Computed values

At the harmonic transition-state theory on RPBE//rev-vdW-DF2 level, the reaction H2* → 2 H* on Ni/Si-terminated NiSi(111) precovered with 5.2 H per nm² (lateral cell area: 1.16 nm²) (remark: the layer rearranges into a higher form than its reference, and a lower one may exist; the search may have missed a lower arrangement of the layer) shows a lg(k_rev/s⁻¹) at 300 °C, site-normalised, unit coverages of 9.5 and a decadic logarithm of the reactive sticking coefficient at 300 °C in the absence of blocking by the layer of -8.0.
According to HSE06 on r2SCAN geometries, an In atom (bonded to 7 O; to 6 O without the defect; 2.81 Å from the defect) at interstitial H (charge -1; as a hydroxyl; nearest metals Zn at 2.4 Å, Zn at 2.5 Å, In at 2.5 Å, In at 2.6 Å and In at 2.7 Å) in amorphous In-Zn oxide (In:Zn = 1:1) (remark: such values missed their lab check, which had only other elements; a learned potential made the glass; it may ionize in a larger cell; metals trap two of the electrons, and in HSE06 such forms are almost never as stable as charge +1; includes a lasting rearrangement of the glass) has a nuclear quadrupole interaction constant C_Q(¹¹⁵In) of -131 MHz.
According to scalar-relativistic r2SCAN, an isolated neutral Si–Cr atom pair (lowest state found, repulsive part of V(R), classical collision of moving Cr with stationary Si, lab-frame projectile energy) (remark: not checked against measurements) has a nuclear contribution to the stopping cross section at 285 eV of 394 eV Å², a nuclear contribution to the stopping cross section at 855 eV of 702 eV Å², a nuclear contribution to the stopping cross section at 2851 eV of 1070 eV Å² and a nuclear contribution to the stopping cross section at 8554 eV of 1450 eV Å².
At the HSE06 level, the nitrogen–copper complex (N(O)–Cu(Zn)) in wurtzite zinc oxide (charge +2, spin 1, about Cs symmetry, nucleus: N with 1 O at 1.36 Å, 1 Cu at 1.87 Å and 1 Zn at 2.13 Å, part of the defect and with the most spin) shows a ¹⁴N isotropic hyperfine coupling constant of 32.9 MHz, a ¹⁴N anisotropic hyperfine constant b (A∥ = a + 2b) of 16.2 MHz, an e²Qq/h (¹⁴N) of 4.04 MHz, an EFG asymmetry parameter η of 0.87, a site spin magnetisation (Voronoi-cell integration) of 0.997 electrons and a Ns↑ − Ns↓ in the atom's PAW sphere of 0.035 electrons.
According to r2SCAN+rVV10, a parallel bilayer of PtS2 midway between AbC AbC and AbC BcA stacking (sites labeled bottom to top, uppercase for anions and lowercase for cations) (remark: not checked against measurements) has an E − E(AbC AbC) of 32.43 meV per unit cell and a vertical distance between the nearest atomic planes of adjacent layers of 3.096 Å.
According to r2SCAN ΔSCF, a Ga atom (with a share of the trapped electrons; neighbours O at 1.89, 1.89 and 1.98 Å; nearest metal Zn at 2.38 Å; 2.68 Å from the defect) at interstitial H (charge -1; as a hydroxyl; nearest metals Ga at 2.3 Å, Zn at 2.4 Å, Ga at 2.7 Å, Ga at 2.8 Å and Zn at 2.9 Å) in amorphous Ga-Zn-O with Ga:Zn = 1:2 (remark: not checked against measurements; a learned potential made the glass; metals trap two of the electrons, and in HSE06 such forms are almost never as stable as charge +1; without the cell's charged background, about 0.2 eV higher per unit of positive charge) has a ΔEB(Ga 2p) with respect to the pristine-film Ga average of -0.89 eV.
At the HSE06 ΔSCF on r2SCAN geometries level, a hydroxyl's O at interstitial H (charge +1) in amorphous In-Zn-O with In:Zn = 5:1 (remark: a learned potential made the glass) shows a site-to-site variation (1σ) in the O 1s core-level shift across 8 sites of 0.36 eV.
According to ωB97M-V//ωB97X-D3(BJ), gaseous CFClBr⁻ (anion of: bromochlorofluoromethyl radical) has a spin multiplicity of the ground state of 1.